Simulation summary

| compound | method | remark | result |
|---|---|---|---|
| crystalline HfTi/a-ZrO$_{2}$ stack, with 2 O/nm² at the interface | r2SCAN | a learned potential made the glass | work function of the metal surface exposed by separating the interface 3.932 eV; ideal work of separation with unrelaxed surfaces 4.357 J m⁻² |
| largely disordered Au$_{3}$Lu/a-Al$_{2}$O$_{3}$ stack, with 4.5 O/nm² at the interface | r2SCAN | a learned potential made the glass | work function of the metal surface exposed by separating the interface 4.474 eV |
| Mn$_{3}$Ta/a-HfO$_{2}$ stack | r2SCAN | a learned potential made the glass | work function of the metal surface exposed by separating the interface 4.061 eV; ideal work of separation with unrelaxed surfaces 3.222 J m⁻² |
| crystalline Mo$_{3}$YN$_{4}$/a-ZrO$_{2}$ stack, with 2 O/nm² at the interface | r2SCAN | a learned potential made the glass | work function of the metal surface exposed by separating the interface 4.394 eV; ideal work of separation with unrelaxed surfaces 3.904 J m⁻² |